DFT results

crystal  case  theory  remark  log10 of the equilibrium fractional coverage by the intact molecule, ignoring reactions (250 °C)
amorphous SiO2 with 4.1 OH per nm²  HfCl4 adsorbed on a full inhibitor layer of trimethoxy(phenyl)silane (bound by SiPh(OMe)3 + H* → SiC8H11O2* + CH4O; 2.1 per nm²), 1.45 nm² cell, gas at 10 Pa  transition-state theory on optB88-vdW//r²SCAN+rVV10  not checked against measurements; one patch of a glass that a learned potential made; the slab has a lower form; with estimated vibrations  -1.3